Computed values

V2AlC (vanadium aluminum carbide) (space group P63/mmc, #194), Cd_Al center | r²SCAN | Cd site moment, m(Cd): 0 μ_B | defect relaxation volume: 5.4 Å3 | shortest Cd-V interatomic distance: 2.77 Å | shortest Cd-Al interatomic distance: 2.89 Å
NbSi2 (niobium disilicide) (space group P6222, #180), diffusion of interstitial Cd | r²SCAN | Cd magnetic moment at the saddle point: 0 μ_B | transition-state relaxation volume: 26.9 Å3 | minimum Cd-Si distance at the transition state: 2.35 Å | minimum Cd-Nb distance at the transition state: 2.62 Å
Al (aluminum) (space group Fm-3m, #225), vacancy-mediated Cd diffusion, on the Al sublattice, in a pair with one Al vacancy | r²SCAN | Cd magnetic moment at the saddle point: 0 μ_B | transition-state relaxation volume: 6.4 Å3 | minimum Cd-Al distance at the transition state: 2.82 Å